{"compound": "TiVO2", "space_group": "R-3m", "method": "DFT (PBE)", "net magnetic moment [μB per atom]": 0.29}
{"compound": "Li3PaO4", "space_group": "I4/mmm", "method": "r2SCAN meta-GGA", "net magnetic moment [μB per atom]": 0.00}
{"compound": "Na4I3Br", "space_group": "Cmcm", "method": "DFT (PBE)", "net magnetic moment [μB per atom]": 0.00}
{"compound": "AuInSe2", "space_group": "I-42m", "method": "r2SCAN+rVV10", "net magnetic moment [μB per atom]": 0.00}